First-principles data

When HfSr2GeO6 (I4/m) is calculated with PBE0, the calculated band gap is 7.2 eV.

When Sm2Ti2O7 (Fd-3m) is measured, the band gap is 3.5 eV. We ran r2SCAN meta-GGA on pyrochlore samarium dititanate (remark: 4f levels left out) and found that its calculated band gap is 3.3 eV.

When Re4LiO12 (I4/mmm) is calculated with r2SCAN meta-GGA, the calculated band gap is 0.0 eV.

We ran GW (G0W0 from r2SCAN) on hexagonal Na3P (P63/mmc) and found that its calculated band gap is 1.6 eV.

We ran HSE06 hybrid DFT on ZrTeSe (P3m1) and found that its calculated band gap is 0.2 eV.

When BiTlF6 (Fm-3m) is calculated with HSE06 hybrid DFT, the calculated band gap is 2.4 eV.

We ran HSE06 hybrid DFT on ScSiTe3 (R-3) and found that its calculated band gap is 1.3 eV.

We ran r2SCAN+rVV10 on Li4Eu3Sb4 (Immm) and found that its calculated band gap is 0.0 eV.

We ran HSEsol on Mg3CaTe4 (Pmn2_1) and found that its calculated band gap is 3.2 eV.

We ran PBE0 on lithium hexafluorophosphate (Fm-3m) and found that its calculated band gap is 11.1 eV.

We ran r2SCAN+U on layered LiCoO2 (R-3m) and found that its calculated band gap is 2.9 eV.

In experiments on PbO (phase not stated), the band gap is 2.0 eV (indirect). We ran HSE06 hybrid DFT on plumbous oxide (P-43m) and found that its calculated band gap is 1.8 eV.